Simulation summary

optB88-vdW run on ordered Sc0.4In0.4Ga0.2N (010) surface (space group Immm, No. 71), 9.1-Å-thick slab (remark: doubtful: it includes the strain energy of another functional's geometry) finished: surface energy γ = 1.04 J/m^2